First-principles data

| formula | symmetry | case | functional | remark | maximum zone-center phonon frequency (no LO-TO splitting) [cm⁻¹] |
|---|---|---|---|---|---|
| orthorhombic MgCu2GeS2Te2 | No. 42 | - | DFT-PBEsol | without LO-TO splitting | 318 |
| Ca2RhNiGe2 | P-4m2 | - | PET-OMat-S (machine-learned potential) | without LO-TO splitting | 229 |
| tetragonal In2CS | No. 115 | - | DFT-PBEsol | without LO-TO splitting | 564 |
| monoclinic SnCaAs2O8 | No. 12 | using the CaSnP2O8 cell parameters | hybrid DFT (HSE06) | without LO-TO splitting | 990 |
| monoclinic ordered AlSb0.25P0.75 | No. 4 | - | DFT (r2SCAN) | without LO-TO splitting | 430 |
| Cu2SnGeP4 | I-4 | - | DFT-PBEsol | without LO-TO splitting | 348 |
| rhombohedral B7As2Sb5 | No. 160 | - | DFT (r2SCAN) | without LO-TO splitting | 665 |
| Mn3CdN | Pm-3m | on the lattice of Mn3ZnN | hybrid DFT (HSE06) | without LO-TO splitting | 597 |
| orthorhombic CdSr2O3 | No. 71 | using the Ca2CdO3 cell parameters | DFT (r2SCAN) | without LO-TO splitting | 481 |
| trigonal Bi2Ba3 | No. 164 | using the Sr3Bi2 cell parameters | DFT (r2SCAN) | without LO-TO splitting | 122 |
| MgSc2GeO6 | P-3m1 | -1.6% biaxial strain in the (0001) plane | rigid-ion Morse (force field) | without LO-TO splitting | 935 |
| trigonal NbHfZrN3 | No. 156 | -2.25% equibiaxial strain in (0001) | HSE03 | without LO-TO splitting | 567 |
| trigonal PbBe3S3Se | No. 156 | - | SevenNet-0+D3(BJ) (machine-learned potential) | without LO-TO splitting | 676 |
| Ni5Pb | R32 | on the lattice of Pd5Pb | DFT (r2SCAN) | doubtful; without LO-TO splitting | 177 |
| rhombohedral Al2Ga3AsSb4 | No. 160 | - | PET-MAD-S 1.6 (machine-learned potential) | without LO-TO splitting | 328 |
| monoclinic BiSb3O8 | No. 5 | +3% equibiaxial strain in (001) | DFT (r2SCAN) | without LO-TO splitting | 763 |